Calculated properties

Task: estimate the HSE result for extra H atom at an interstitial site near the amorphous La2O3/amorphous HfO2 interface (5.3 Å deep in the a-La2O3 layer measured from interface 2, with bonds to 1 La and 1 O when charged +1, and to 3 La when charged -1) (remark: one site in one model; the H stays a proton, with its electrons on the stack's own atoms).
Answer: integrated spin density in charge state 0 1 μB, nearest-neighbour distance of the H atom (H–O), q = 0 0.972 Å, intrinsic atomic orbital (IAO) partial charge of H in charge state 0 0.32 e and highest Hirshfeld atomic spin density, on La, q = 0 0.24 μB

Task: estimate the HSE result for N on O's site near the interface of SiO2 on the polar faces of Al0.25Ga0.75N (1.1 Å into the amorphous SiO2 from interface 1, the metal face, (0001), of Al0.25Ga0.75N against SiO2, at a site bonded to 1 Al + 1 Si) (remark: one site in one model).
Answer: integrated spin density in charge state 0 1 μB, nearest-neighbour distance of the N atom (N–Si), q = 0 1.705 Å, intrinsic atomic orbital (IAO) partial charge of N in charge state 0 -0.79 e and highest Hirshfeld atomic spin density, on N, q = 0 0.75 μB

Task: estimate the HSE result for interstitial boron near the interface of SiO2 on Si3N4 (1.1 Å into the amorphous Si3N4 from interface 2, bonded to 1 N + 2 O at charge +3, bonded to 1 N + 1 O + 1 Si at charge -1) (remark: one site in one model).
Answer: integrated spin density in charge state +1 0.00 μB, nearest-neighbour distance of the B atom (B–O), q = +1 1.331 Å and intrinsic atomic orbital (IAO) partial charge of B in charge state +1 0.12 e

Q: What does r²SCAN give for one Co atom inserted into a silicon-rich a-SiN:H network containing 13% hydrogen (charge: +1, configurational average over supercells) (remark: the glass is a bond-switching model)?
A: The total magnetic moment in the initial state of migration is 1 μB, the distance from Co to its nearest atom at the start of migration is 1.67 Å and the strain energy of the glass in the initial state of migration is 1.84 eV.